DFT results

Within HSE06, interstitial C near the interface of Al2O3 on 4H-SiC(0001) (4.0 Å into the amorphous Al2O3 from interface 2, the C face, (000-1), of 4H-SiC against Al2O3, bonded to 1 Al + 2 O at charge +2, bonded to 5 Al at charge -4) (remark: one site in one model) is found to have a net spin moment (charge state +2) of 0.00 μB, a length of the C atom's shortest bond, to O (charge state +2) of 1.273 Å and an intrinsic atomic orbital (IAO) charge of the C atom (charge state +2) of 0.26 e.
Within optB88-vdW//rev-vdW-DF2, RuHF₄* + H* → RuF₄* + H₂* on RuAl(110) (Al/Ru termination) (remark: this method puts whole depositions too far uphill) is found to have a reaction energy (each species adsorbed separately) of -0.35 eV.
SiO₂(101)-supported Ta_4 (α-cristobalite phase, 2.4 –OSiMe3 and 2.4 –OH per nm² of surface) (lowest-energy isomer identified, without surface reaction) was studied in rev-vdW-DF2 (remark: the same calculation in r2SCAN+rVV10 missed its lab check; may include a change of the surface itself; an atom lies within the surface; rests on an intact structure that is metastable against reacting with the surface), where its energy per atom relative to the bulk metal equals 3.57 eV, its binding energy per atom against free atoms (positive if bound) equals 4.68 eV and its energy to split into adsorbed clusters of 2 and 2 atoms equals 6.07 eV.
An O atom (bonded to 1 In, 1 Ga and 2 Zn; 3.94 Å from the defect) at interstitial H (charge -1; as a hydroxyl; nearest metals In at 2.6 Å, In at 2.7 Å, In at 2.7 Å, In at 2.8 Å and In at 2.9 Å) in amorphous InGaZnO_x (In/Ga/Zn molar ratio 2/3/1) was studied in LAK on r2SCAN geometries (remark: such values missed their lab check; a learned potential made the glass; it may ionize in a larger cell; metals trap two of the electrons, and in HSE06 such forms are almost never as stable as charge +1; includes a lasting rearrangement of the glass), where its quadrupole coupling C_Q of ¹⁷O equals 1.75 MHz.
A Ga atom (with a share of the trapped electrons; neighbours O at 1.89, 1.89 and 1.90 Å; nearest metal Zn at 2.51 Å; 3.22 Å from the defect) at interstitial H (charge -1; as a hydroxyl; nearest metals Zn at 2.5 Å, Ga at 2.5 Å, Zn at 2.5 Å, Ga at 2.6 Å and Ga at 3.0 Å) in amorphous gallium zinc oxide with an atomic Ga:Zn ratio of 1:1 was studied in HSE06 ΔSCF on r2SCAN geometries (remark: not checked against measurements; a learned potential made the glass; metals trap two of the electrons; includes a lasting rearrangement of the glass; without the cell's charged background, about 0.2 eV higher per unit of positive charge), where its core-level Ga 2p binding-energy shift (relative to its element's mean in the defect-free film) equals -1.05 eV.
Within harmonic transition-state theory on r2SCAN+rVV10//rev-vdW-DF2, the reaction CH3OH* → CH3* + OH* on Ru(0001) precovered with 1.3 hfac per nm² (1.59 nm² cell, hfac: hexafluoroacetylacetonate) (remark: the same calculation in rev-vdW-DF2 missed its lab check on clean surfaces' barriers; the barrier may be too high, as the path starts above the reactants' lowest state) is found to have a log10 of the forward rate constant in s⁻¹ (200 °C) of -8.4, a log10 of the forward rate constant in s⁻¹ (300 °C) of -4.5, a log10 of the forward rate constant in s⁻¹ (400 °C) of -1.7, a log10 of the backward rate constant in s⁻¹ (300 °C, per site at unit coverages) of -13.2 and a log10 of the reaction probability per collision from the gas (300 °C, if the layer doesn't block it) of -10.1.
Mg on Ti's site next to a vacancy of O in tetragonal SrTiO3 (space group I4/mcm) (charge +1, spin 1/2, on the O site with 4 Sr and 2 Ti at a mean 2.49 Å, about C1 symmetry, nucleus: O with 2 Ti at 1.95 to 2.23 Å and 3 Sr at 2.63 to 2.89 Å, with the most spin, mean of 2 alike) was studied in DD-PBE0 on HSE06 geometries (remark: this charge is never the stable one; some of the distortion may be the host's own), where its isotropic ¹⁷O hyperfine coupling a equals -39.9 MHz, its axial ¹⁷O hyperfine coupling b (A∥ = a + 2b) equals -72.0 MHz, its quadrupole coupling eQVzz/h of ¹⁷O equals -7.03 MHz and its net spin on the atom (in its Voronoi cell) equals 0.457 electrons.
Within r²SCAN, a Zn atom (bonded to 3 O; 3.80 Å from the defect) at an O vacancy holding one H (charge +1; as H on metal; the missing O was bonded to 3 In and 1 Zn; nearest metals In at 2.0 Å, In at 2.1 Å, Zn at 2.5 Å, In at 2.6 Å and Zn at 3.2 Å) in amorphous In-Ga-Zn oxide (In:Ga:Zn = 2:1:3) (remark: such values missed their lab check; a learned potential made the glass) is found to have a quadrupole coupling C_Q of ⁶⁷Zn of 50.8 MHz and a field-gradient asymmetry η of 0.71.
Ar trapped at a vacancy of Al in Mo3Al (space group Pm-3n) (Ar next to 12 Mo) was studied in r²SCAN, where its vibrational energy ħω of Ar in the fixed host (lowest of three modes) equals 11 meV, its vibrational energy ħω of Ar in the fixed host (middle of three modes) equals 15 meV and its vibrational energy ħω of Ar in the fixed host (highest of three modes) equals 17 meV.
A Ti-for-B substitution (Ti_{B}) in c-boron nitride (charge 0, spin 1/2, about D2d symmetry, nucleus: Ti with 4 N at 1.85 Å, part of the defect and with the most spin) was studied in PBEsol on HSE06 geometries (remark: transition-metal guests' couplings missed their lab check; the orbital term is left out, and may be large), where its axial ⁴⁷Ti hyperfine coupling b (A∥ = a + 2b) equals 14.2 MHz.
Within r2SCAN+rVV10//rev-vdW-DF2, the cyclo-C(CH₂CH₃)CH₂CH₂CH₂CH₂ adsorption structure on CoSi₂(110) with Co/Si surface termination (remark: the same calculation in rev-vdW-DF2 missed its lab check) is found to have a formation energy (against CH4(g) and H2(g)) of 5.22 eV.
rutile TiO₂ with 2 Ti replaced by Ga and 1 by W in a supercell of 16 formula units (most favourable arrangement found, vanishing stress tensor, Fmm2, reference rutile axes a ≤ b, single domain at 0 K, mechanically clamped) was studied in LDA (remark: the same calculation in r2SCAN+rVV10 missed its lab check; undoped rutile TiO2 comes out much too soft), where its permittivity between fields of ±1 MV/cm (along b) equals 132, its polarization induced by 1 MV/cm (along b) equals 11.63 μC/cm² and its energy density stored at 1 MV/cm (along b) equals 5.36 J/cm³.
Within HSE06, the Nb–C complex (Nb_{Zr}–C_{O}) in monoclinic zirconia (space group P2₁/c) (charge 0, spin 1/2, on the O site with 4 Zr at a mean 2.21 Å, about C1 symmetry, nucleus: O with 1 Nb at 2.03 Å and 2 Zr at 2.10 to 2.16 Å, 2.74 Å from the atom with the most spin) (remark: this charge is never the stable one) is found to have an isotropic ¹⁷O hyperfine coupling a of -6.76 MHz, an axial ¹⁷O hyperfine coupling b (A∥ = a + 2b) of -2.84 MHz, a quadrupole coupling eQVzz/h of ¹⁷O of -1.71 MHz, a field-gradient asymmetry η of 0.20, a net spin on the atom (in its Voronoi cell) of 0.016 electrons and a net s spin on the atom (in its PAW sphere) of 0.001 electrons.
The F–Si complex (Fᵢ–Si_{Ga}) in alpha-gallium nitride (charge 0, Cs symmetry, local vibrational mode: the 4th highest of 10 found about its light atoms, mostly of atoms other than the defect's Si and F) was studied in r²SCAN (remark: further local modes may be missing; may lie within the host's longitudinal optical band), where its share of the mode's kinetic energy (on an N 1.83 Å from the defect's Si, the higher in share of 2 such) equals 0.38, its share of the mode's kinetic energy (on an N 1.83 Å from the defect's Si, the lower in share of 2 such) equals 0.33, its share of the mode's kinetic energy (on an N 2.33 Å from the defect's F) equals 0.05, its share of the mode's kinetic energy (on the defect's Si) equals 0.04 and its share of the mode's kinetic energy (on the defect's F) equals 0.04.
Within r²SCAN, Zr diffusion along the coincidence interface of Cu(111) with C-terminated 3C-SiC(-1-1-1) (13:9 coincidence cell, rotation angle 13.9°, SiC strained by -1.4% and -1.4%) (remark: this method missed its lab check; an idealized interface) is found to have an activation energy including any defect formation (along [-101]) of 1.59 eV, an activation energy including any defect formation (along [1-21]) of 1.59 eV, an activation energy in the easiest direction minus the bulk's of 0.04 eV and an activation energy in the easiest direction minus the bulk's, plus the segregation energy of -2.03 eV.
Cl diffusion along the coherent interface of Ir(111) with Ru(0001) (matched at 1:1 surface cells, rotated by 0°, Ru strained by 0.5% and 0.5%) was studied in PBEsol (remark: the same calculation in r2SCAN missed its lab check; an idealized interface; the defect probably lies lower away from the interface), where its energy of the Cl interstitial or interstitialcy above the most stable state of Cl there equals 3.28 eV.
An O atom (bonded to 1 H at 0.99 Å, 1 Zn at 2.00 Å and 2 In at 2.17 to 2.18 Å; bonded to the added H; 7.3 Å into the amorphous In3GaZn2O8 from the interface) at interstitial H (charge +1; 6.8 Å into the amorphous In3GaZn2O8 from the interface) in a stack of amorphous In₃GaZn₂O₈ capped with amorphous Al₂O₃ was studied in PBEsol ΔSCF on HSE06 geometries (remark: atoms' shifts narrowly missed their lab check; one small model of the interface), where its core-level O 1s binding-energy shift (relative to the mean line inside the amorphous In3GaZn2O8 without the defect) equals 1.33 eV, its initial-state part of the O 1s shift (relative to the mean line inside the amorphous In3GaZn2O8 without the defect) equals 0.62 eV and its final-state (screening) part of the O 1s shift (relative to the mean line inside the amorphous In3GaZn2O8 without the defect) equals 0.71 eV.
A Mg-for-Zn substitution (Mg_{Zn}) in zinc blende ZnTe (neutral charge state) was studied in HSE06 (partly with r2SCAN force constants) + T-matrix and Boltzmann transport (remark: the same calculation in r2SCAN missed its lab check; the change in the bonds probably reaches beyond the atoms calculated), where its lattice thermal conductivity at 300 K (1e17 defects/cm³) equals 17.9 W/(m K), its lattice thermal conductivity at 300 K (1e18 defects/cm³) equals 17.9 W/(m K), its lattice thermal conductivity at 300 K (1e19 defects/cm³) equals 17.7 W/(m K), its lattice thermal conductivity at 300 K (1e20 defects/cm³) equals 16.1 W/(m K) and its lattice thermal conductivity at 300 K (1e21 defects/cm³) equals 9.72 W/(m K).
Within optB88-vdW//rev-vdW-DF2, the reaction SiH3N(CH3)2* → SiH2N(CH3)2* + H* on Si-terminated PtSi(011) (axes b < a < c) precovered with 3.8 CH3 per nm² (cell cross-section 1.58 nm^2) (remark: the same calculation in rev-vdW-DF2 missed its lab check on clean surfaces' barriers; any barrier to entering the layer is left out) is found to have an energy of the transition state relative to the gas-phase reactant of -0.62 eV.
Cu-for-Al substitution at the NiAl(110)‖bilayer-graphene coincidence interface (solute on the most open Al site, interfacial coverage 1 atom / 1.04 nm², surface cells matched 9:20, rotation 30°, graphene strained 0.8% and -1.2%) was studied in r2SCAN+rVV10 (remark: not checked against measurements; an idealized interface, with no sites tried inside the graphene), where its segregation energy from a substitutional site in bulk NiAl (negative if bound) equals 0.30 eV.
Within r2SCAN+rVV10, initially bare rutile SnO2(110), after replacing 7.0 O per nm² by S (1.29 nm^2 surface supercell) (remark: sensitive to the slab's thickness) is found to have a mean Bader charge before the modification (surface Sn bonded to 2 S of the added atoms) of 2.55 e, a mean Bader charge after the modification (surface Sn bonded to 2 S of the added atoms) of 2.28 e, a mean length of the intact back bonds to O before the modification (surface Sn bonded to 2 S of the added atoms) of 2.084 Å and a mean length of the intact back bonds to O after the modification (surface Sn bonded to 2 S of the added atoms) of 2.088 Å.
I-doped CdTe (F-43m, 9.0×10²⁰ cm⁻³, 6.25% of Te sites substituted) (neutral dopants in a periodic supercell, lattice constants fixed at the undoped r2SCAN+rVV10 values, without SOC) was studied in HSE06 on r2SCAN geometries (remark: this method missed its lab check; the sampled k-points may miss some valleys), where its Fermi level above the valence band edge equals 2.719 eV, its rise of the absorption edge equals 1.314 eV, its optical effective mass of the electrons equals 0.361 m_e and its unscreened plasma energy equals 1.86 eV.
Within HSE06 ΔSCF on r2SCAN geometries, the Sr–Al complex (Sr_{La}–Al_{La}) in hexagonal lanthanum oxide (charge -1, atom: Sr with 7 O at 2.40 to 2.83 Å, part of the defect) (remark: such values missed their lab check, which had only other elements) is found to have a core-level Sr 3d binding-energy shift (relative to Sr on La's site at charge -1) of 0.06 eV.
Within transition-state theory on PBEsol with r2SCAN+rVV10's prefactor, a single Hf adatom at a close-packed step on vicinal Cu(100) (remark: the same calculation in r2SCAN+rVV10 missed its lab check on barriers; the adatom is metastable, as it's lower once it enters or rearranges the surface) is found to have a rate per path of hopping on the terrace (25 °C) of 47 s⁻¹, a rate per path of hopping on the terrace (100 °C) of 6300 s⁻¹, a rate per path of hopping on the terrace (250 °C) of 1.7e+06 s⁻¹ and a rate per path of hopping on the terrace (400 °C) of 3.7e+07 s⁻¹.